Computed values

SCAN+rVV10 gives hexagonal TiFeGe (space group P6$_3$/mmc, #194) an electronic DOS in a window of about ±0.2 eV centered on the Fermi energy of 0.756 states/eV per atom.

WC gives trigonal PbNi$_2$F$_6$ (space group P$\bar{3}$1m, #162) (remark: doubtful) a m$_e$* of 2.90 mₑ.

r²SCAN predicts that cubic HfOS (space group P2$_1$3, #198) (-1.5% uniaxial deformation along [001]) has a ρ of 8.255 g/cm^3, an average nearest-neighbor distance of 2.235 angstrom, a d$_{min}$(Hf–first shell) of 2.068 angstrom, a distance from Hf to its farthest first-shell neighbor of 2.078 angstrom and an average transverse strain of 0.481 %.

HISS+SOC predicts that monoclinic C$_2$Cl$_3$N (space group P2$_1$/c, #14) (pressurized to 1.5 GPa) has a m$_e$* of 1.40 mₑ.

HISS predicts that trigonal Rh$_7$Ni$_2$ (space group P$\bar{3}$1m, #162) has a magnetization M of 1.34 Bohr magnetons per atom.

r²SCAN predicts that trigonal RbKPb$_2$P$_2$ (space group P3m1, #156) has a m$_e$* of 0.19 mₑ.

DFT-LDA predicts that La3Ga (space group P4/mmm) has an electronic DOS in a window of about ±0.2 eV centered on the Fermi energy of 1.254 states/eV per atom and an average v$_F$ of 3.536 10⁵ m/s.

r²SCAN gives rhombohedral W$_2$Hf$_3$C$_5$ (space group R$\bar{3}$m, #166) a V/N of 11.5 Å3/atom.